formula; space group; system; method; ²⁷Al quadrupolar coupling constant [MHz]; atomic spin population (Voronoi partitioning) [electrons]
wurtzite AlN; P6₃mc, No. 186; magnesium–yttrium defect pair (Mg_Al–Y_Al), charge +1, spin 1, about C1 symmetry, nucleus: Al with 4 N at 1.86 to 1.90 Å, 3.66 Å from the atom with the most spin; PBEsol on HSE06 geometries; 3.14; -0.001
alpha-Al2O3; R-3c; Cr on Al's site, charge +2, spin 1/2, about C1 symmetry, nucleus: Al with 6 O at 1.84 to 1.95 Å, 3.3 Å from the atom with the most spin; DD-PBE0 on HSE06 geometries; 3.10; 0.003